At the RPBE level, F at the Σ13 (510)[001] STGB in bcc Mo (1 solute atom per 0.76 nm²) (remark: only its sign in r2SCAN was checked against measurements) shows a Rice-Wang change in the work of separation per solute atom (negative if embrittling) (solute at its most stable site on either fracture surface) of -2.94 eV.

At the ωB97M-V//r2SCAN+rVV10 level, the reaction O-H* + HfCp2Me2 → O-Hf(C5H5)2Me* + CH4 (HfCp2Me2 = bis(cyclopentadienyl)dimethylhafnium) on OH/NH-covered β-Si3N4(0001), with 6.0 OH nm⁻² and 6.0 NH nm⁻² (surface cell area 1.50 nm²) (remark: r2SCAN+rVV10 missed its lab check on barriers; the slab has a lower form) shows an activation barrier (from the adsorbed state) of 0.62 eV and a transition-state energy (relative to the separated reactants) of -0.15 eV.

At the DFT-r2SCAN level, Ru4Al3B2 (space group P4/mmm) (r2SCAN structure) shows a product ρλ of resistivity and mean free path (constant mean free path, along a) of 29.0 ×10⁻¹⁶ Ω m², a product ρλ of resistivity and mean free path (constant mean free path, along c) of 14.3 ×10⁻¹⁶ Ω m² and a product ρλ of resistivity and mean free path (constant mean free path, from the conductivity's mean over directions) of 21.6 ×10⁻¹⁶ Ω m².

According to r2SCAN+rVV10, the reaction [C5H9O2]* + HfCl4 → Cl* + [C5H9O2]HfCl3 at a full inhibitor layer of pivalic acid (bound by tBuCOOH + OH* → C5H9O2* + H2O; 2.8 per nm²) on non-crystalline SiO2 with 4.1 surface OH groups per square nanometer (surface cell area 1.45 nm²) (remark: one patch of a glass that a learned potential made; the slab has a lower form) has a Bader charge of the reacting Si atom at the transition state of 3.32 e, a Bader charge of the reacting O atom at the transition state of -1.39 e, a Bader charge of the reacting Hf atom at the transition state of 2.49 e and a Bader charge of the reacting Cl atom at the transition state of -0.67 e.

At the r2SCAN + Boltzmann transport with a constant mean free path level, MgZn2-type Cd2Ca (r2SCAN-relaxed structure) (remark: this method missed its lab check) shows an ordinary weak-field Hall coefficient at 295 K (negative if electron-like) (field along a) of 11.3 ×10⁻¹⁰ m³/C, an ordinary weak-field Hall coefficient at 295 K (negative if electron-like) (field along c) of 2.39 ×10⁻¹⁰ m³/C and an ordinary weak-field Hall coefficient at 295 K (negative if electron-like) (averaged over directions) of 8.34 ×10⁻¹⁰ m³/C.

At the r2SCAN+rVV10 level, bis(ethylcyclopentadienyl)ruthenium adsorbed on a full inhibitor layer of hexafluoroacetylacetone (enol) (bound by Hhfac → C5HO2F6* + ½ H2; 2.5 per nm²) on clean Ru(0001) (surface cell area 1.57 nm²) (remark: not checked against measurements) shows a molecular adsorption energy (negative if bound) of -0.74 eV.

According to RPBE//rev-vdW-DF2, the elementary step SiH3Cl* → SiH2Cl* + H* at the Co/Si-terminated (100) surface of CoSi (remark: not checked against measurements) has a reaction energy (each species adsorbed separately) of -0.08 eV.

At the transition-state theory on HSE06-D3(BJ)//r2SCAN+rVV10 level, the reaction C5H7O2* + H2 → Hacac + H* at a full inhibitor layer of acetylacetone (enol) (bound by Hacac + OH* → C5H7O2* + H2O; 3.0 per nm²) on hydroxylated monoclinic ZrO2(-111) with 4.5 bridging OH nm⁻² (1.33 nm² supercell, gas pressure 10 Pa) (remark: r2SCAN+rVV10 missed its lab check on layers' densities and losses; the loss may only thin the layer) shows a log10 of the net rate per site in s⁻¹, ignoring competing reactions (150 °C) of -23.9, a log10 of the net rate per site in s⁻¹, ignoring competing reactions (250 °C) of -18.7, a log10 of the net rate per site in s⁻¹, ignoring competing reactions (350 °C) of -15.2 and a log10 of the net rate per site in s⁻¹, ignoring competing reactions (450 °C) of -12.7.

At the r2SCAN+rVV10 level, the reaction Ru(PhEt)(Et-chd) → C16H21Ru* + H* (by C-H scission; Ru(PhEt)(Et-chd) = (1-ethyl-1,4-cyclohexadiene)(ethylbenzene)ruthenium) on amorphous WO3 slab with a surface OH density of 4.1 per nm², modeling the native oxide on tungsten (surface cell area 1.46 nm²) (remark: this method missed its lab check on barriers; a lower path may exist; one patch of a glass that a learned potential made; the path was followed in a higher electronic state) shows a transition-state energy (relative to the separated reactants) of 0.19 eV.

At the PBEsol ΔSCF on r2SCAN+rVV10 geometries level, a surface In atom (bonded to 6 O; 0.8 Å below the surface's top heavy atom) of bare bixbyite In2O3(111) shows a core-level In 3d5/2 binding-energy shift (relative to the substrate's own line) of -0.44 eV.

At the PBE0-D3(BJ)//ωB97X-D3(BJ) level, the gas-phase dissociative ionization e⁻ + GeH2Br2 → GeH2Br + Br⁺ + 2 e⁻ (remark: not checked against measurements) shows a thermochemical threshold energy at 0 K of 15.17 eV.

At the PBE0-D3(BJ)//ωB97X-D3(BJ) level, gaseous AlMe(SiH3) (name: methyl(silyl)aluminium) (remark: not checked against measurements) shows a vertical ionization energy of 7.10 eV, an adiabatic ionization energy of 6.27 eV, a vertical electron affinity of 0.78 eV, an adiabatic electron affinity of 1.25 eV and an anion vertical detachment energy of 1.58 eV.

According to BEEF-vdW on rescaled rev-vdW-DF2 geometries, the Si-terminated Mo3Si(110) surface with one Si atom at 3.2 Å depth replaced by Br (remark: the same calculation in rev-vdW-DF2 missed its lab check on pure metals) has a substitution energy (Br taken from gaseous HBr minus ½ H2, Si returned to solid Si) of 5.48 eV.

According to r2SCAN-D4//ωB97X-D3(BJ), the gas-phase dissociation HfCp(NMe2)3 → HfCp(NMe2)2 + NMe2 (remark: not checked against measurements) has a bond dissociation energy at 0 K of 3.65 eV.

At the DFT-r2SCAN level, an O atom (bonded to 4 In at 2.07 to 2.38 Å) in non-crystalline In–Ga–Zn oxide with [In]:[Ga]:[Zn] = 4:1:1 (non-defective cell, melt-quench realization 4) (remark: such values missed their lab check; a learned potential made the glass) shows a quadrupole coupling C_Q of ¹⁷O of -2.91 MHz and a field-gradient asymmetry η of 0.55.

According to r2SCAN+rVV10, the etch step CH3Cl(g) → CH3 (on 1 O) + Cl (on 2 Zn) (CH3Cl breaking its C-Cl bond) on bare amorphous InGaZnO4 (1.16 nm² cell) (remark: one patch of a glass that a learned potential made) has a Cl-C distance at the transition state (a bond that the reaction breaks) of 2.26 Å and a lower bound on the transition state's imaginary frequency of 417 cm-1.